HSE predicts that the (001) surface of Ca2Pd2Au3 (#12) (6.4 Å film) has an electronic DOS in a window of about ±0.2 eV centered on the Fermi energy of 0.359 states/eV per atom.
HISS gives the (100) surface of La4HfAs5 (#79) (4.7 Å film) an electronic DOS in a window of about ±0.2 eV centered on the Fermi energy of 0.498 states/eV per atom.
HSE predicts that the (101) surface of Ti4SiBi2 (#140) (11.1 Å film) has an electronic DOS in a window of about ±0.2 eV centered on the Fermi energy of 0.528 states/eV per atom.
r2SCAN+SOC predicts that the (100) surface of ZrNi5B2 (#71) (6.7 Å film) has an electronic DOS in a window of about ±0.2 eV centered on the Fermi energy of 0.551 states/eV per atom.
GGA-PBEsol gives the (110) surface of Ta2WMn (#123) (6.6 Å film) an electronic DOS in a window of about ±0.2 eV centered on the Fermi energy of 1.057 states/eV per atom, a spin polarization P close to the Fermi level of -3.71 % and a maximum site-projected spin moment of 1.314 μB.
r2SCAN+rVV10 predicts that the (110) surface of Ti2Fe (#139) (8.3 Å film) has an electronic DOS in a window of about ±0.2 eV centered on the Fermi energy of 0.762 states/eV per atom.
r²SCAN predicts that the (10-10) surface of V6Au (#148) (16.1 Å film) has an electronic DOS in a window of about ±0.2 eV centered on the Fermi energy of 1.024 states/eV per atom.
r²SCAN predicts that the (010) surface of Sc6As5Se (#12) (11.5 Å film) has an electronic DOS in a window of about ±0.2 eV centered on the Fermi energy of 0.309 states/eV per atom.